Calculated properties

Si40C44H60 model of a-SiC:H at 42 at% H, reaction Si-CH3 + H2S → Si-SH + CH4 of one molecule with one Si-CH3 bond, at one 1.86 Å bond picked as typical, with the attacked Si bonded to 4 C, and the leaving C to 3 H and 1 Si at angles of 107°, 113° and 114° to the bond, in the product by r²SCAN+rVV10 (remark: the glass is a bond-switching model) => Si–S distance (attacked atom to the molecule's S) 2.13 Å